Calculated properties

Compound	Case	Method	Remark	lg of the substrate-to-substrate uptake rate ratio, Pt(111) divided by SiO2, T = 150 °C
clean platinum (111) versus OH-terminated amorphous SiO2 (4.1 OH/nm²)	initial uptake of tricarbonyl(trimethylenemethane)ruthenium after the inhibitor (dimethylamino)trimethylsilane (100 Pa; a layer with a one-molecule gap in each cell wherever it stays), precursor gas at 10 Pa	transition-state theory on rev-vdW-DF2//r²SCAN+rVV10 (no better than guessing on published processes)	this method missed its lab check on sticking probabilities; first steps on ideal surfaces, not a film's selectivity; one patch of a glass that a learned potential made; the reference surface relaxed to a lower form; the slab has a lower form; this approach missed its lab check on selectivity; uptake on Pt(111) may be too high; uptake on SiO2 is rough	20.2